{"formula": "LaPdGa6", "sg": "P4/mmm", "xc": "r2SCAN", "real dielectric function ε1(633 nm)": 1.4, "imaginary part of the relative permittivity at 633 nm": 23}
{"formula": "Mg3RhCu2", "sg": "P-3m1", "xc": "r2SCAN", "real dielectric function ε1(633 nm)": -5.9, "imaginary part of the relative permittivity at 633 nm": 13}
{"formula": "Ti3Ru2Pd", "sg": "P4/mmm", "xc": "r2SCAN", "real dielectric function ε1(633 nm)": 11, "imaginary part of the relative permittivity at 633 nm": 23}
{"formula": "LaZn5", "sg": "Cmmm", "xc": "r2SCAN", "real dielectric function ε1(633 nm)": -17, "imaginary part of the relative permittivity at 633 nm": 27}
{"formula": "Ni5Pt4Au", "sg": "P4/mmm", "xc": "r2SCAN", "real dielectric function ε1(633 nm)": -15, "imaginary part of the relative permittivity at 633 nm": 20}
{"formula": "Pt6Cu5Si", "sg": "Immm", "xc": "r2SCAN", "real dielectric function ε1(633 nm)": -4.1, "imaginary part of the relative permittivity at 633 nm": 21}
{"formula": "V2CoNi", "sg": "P4/mmm", "xc": "r2SCAN", "real dielectric function ε1(633 nm)": -0.30, "imaginary part of the relative permittivity at 633 nm": 31}
{"formula": "La5Pd2Pt5", "sg": "C2/m", "xc": "r2SCAN", "real dielectric function ε1(633 nm)": 4.4, "imaginary part of the relative permittivity at 633 nm": 15}